RPBE//rev-vdW-DF2 gives *SiHBr2 → *SiHBr + *Br on TaSi2(10-12) (Si-terminated) (remark: no saddle was found on the path) a maximum energy along the proposed reaction path, relative to the adsorbed reactant of 0.17 eV.
r2SCAN+rVV10//rev-vdW-DF2 predicts that the elementary step MoF6* → MoF5* + F* on H-covered Mo(110) with 10.7 preadsorbed H atoms per nm² (1.12 nm² cell) (remark: the same calculation in rev-vdW-DF2 missed its lab check on clean surfaces' barriers; a bond is so stretched that an adsorbate may be little more than its pieces; an adsorbed state may be short-lived; a ligand has nearly left the adsorbed molecule; the barrier may be too low, as DFT didn't follow the whole path; no saddle was found on the path) has a maximum energy along the proposed reaction path, relative to the adsorbed reactant of 0.00 eV.
optB88-vdW//rev-vdW-DF2 gives SiH3Cl(ads) → SiH3(ads) + Cl(ads) on Si-terminated IrSi(011) (axes b < a < c) (remark: the same calculation in rev-vdW-DF2 missed its lab check; no saddle, as the path falls straight to the products; further bonds break past the saddle; the top lies below the separated reactants or products) a maximum energy along the proposed reaction path, relative to the adsorbed reactant of -0.01 eV and a highest energy on the proposed pathway, relative to the vapor-phase reactant of -0.43 eV.
RPBE//rev-vdW-DF2 predicts that the reaction Al(CH3CH(CH2)CH3)(Cp)* → Al(CH3CH(CH2)CH3)* + (Cp)* on Al-terminated θ-CuAl2(001) (remark: a bond is so stretched that an adsorbate may be little more than its pieces; the path may not begin at the reactant's pose; no saddle was found on the path) has a maximum energy along the proposed reaction path, relative to the adsorbed reactant of 0.00 eV.
r2SCAN+rVV10//rev-vdW-DF2 predicts that the dissociation step *Al(CH3)F2 → *AlF2 + *CH3 on the (110) facet of CoAl terminated by both Al and Co (remark: the same calculation in rev-vdW-DF2 missed its lab check; no saddle, as the path falls straight to the products; the slab's lower magnetic state isn't used) has a maximum energy along the proposed reaction path, relative to the adsorbed reactant of 0.05 eV and a highest energy on the proposed pathway, relative to the vapor-phase reactant of -1.81 eV.
RPBE//rev-vdW-DF2 predicts that the reaction Mo(C6H6)2* → Mo(cyclo[CCHCHCHCHCH])(C6H6)* + H* on Si-terminated tetragonal MoSi2(112) (remark: the barrier may be too low, as DFT didn't follow the whole path; no saddle, as the path falls straight to the products; the reactant is unbound in this method, so this means little) has a maximum energy along the proposed reaction path, relative to the adsorbed reactant of 0.42 eV.
rev-vdW-DF2 predicts that dissociation of H from adsorbed SiH3OC(CH3)(CHC(CH3)(O)), leaving SiH2OC(CH3)(CHC(CH3)(O))* with H* also adsorbed, at Ir(111) (remark: this method missed its lab check; a lower, chelated state may have been missed; the barrier may be far too high, as the path may not begin at the reactant's lowest pose; it probably has a faster way to split; no saddle was found on the path; further bonds break past the saddle) has a maximum energy along the proposed reaction path, relative to the adsorbed reactant of 0.65 eV.
RPBE//rev-vdW-DF2 gives AlHCl2(ads) → AlHCl(ads) + Cl(ads) on NiAl(110) with mixed Al/Ni termination (remark: no saddle was found on the path) a maximum energy along the proposed reaction path, relative to the adsorbed reactant of 0.56 eV and a highest energy on the proposed pathway, relative to the vapor-phase reactant of -0.61 eV.